At the GGA-PBE level, LaSbFe2O6 (R32) shows a calculated band gap E_g of 0.00 eV. At the PET-MAD-S 1.6 (machine-learned potential) level, Al3S4 (#227) (+3.38% shear, axes [001] and [110]) shows a strain energy of 2.955 meV atom⁻¹ and a tangential stress of 1.524 GPa. When ZnY (Pm-3m) is measured, the band gap is 0 eV (a metal, no gap). According to rSCAN, CsCl-type ZnY has a calculated band gap E_g of 0.00 eV. According to GFN1-xTB (tight binding), ordered AlP0.4As0.6 (#44) (remark: without LO-TO splitting) has a highest optical phonon frequency at Γ of 413 cm^-1. At the GGA-PBEsol level, CsS2 (#139) (remark: without LO-TO splitting) shows a highest optical phonon frequency at Γ of 595 cm^-1. At the GGA-PBEsol level, Y4As2S3 (#187) shows a cell volume per atom of 24.6 A^3/atom. According to MACE-MPA-0 (machine-learned potential), Co3Ti3Ge2Si (#189) (-0.5% (0001) biaxial strain) has a cell volume per atom of 13.5 A^3/atom. At the GGA-PBEsol level, Ba3SeTe2 (#187) shows a cell volume per atom of 40.0 A^3/atom. At the TPSS level, VIrSi2 (Pmc21) (-1% biaxial strain in the (001) plane) shows a density of states within about 0.2 eV of the Fermi energy of 0.483 states/eV per atom. In the lab, V (Im-3m) shows a shear modulus of 46.4 GPa, a Young's modulus of 130.9 GPa (bcc, polycrystal), a C11 of 228.7 GPa (cubic, single crystal, 300 K), a C12 of 119 GPa (bcc), a C44 of 43.2 GPa (cubic, single crystal, 300 K) and a Poisson's ratio of 0.36 (293 K). At the MEAM (force field) level, body-centered cubic vanadium shows an isotropic shear modulus μ (Hill approximation) of 52.25 GPa, a modulus of elasticity (Hill average) of 141.3 GPa, a single-crystal elastic constant C11 of 233.0 GPa, a single-crystal elastic constant C12 of 121.8 GPa, a single-crystal elastic constant C44 of 50.11 GPa and a ν_VRH of 0.352. At the PET-OMat-S (machine-learned potential) level, ordered In0.5Sc0.5N (#156) (remark: without LO-TO splitting) shows a highest optical phonon frequency at Γ of 557 cm^-1. According to GGA-PBEsol, a two-dimensional (2D) nanosheet of Bi2MnTe4 has an electron affinity χ of 4.16 eV.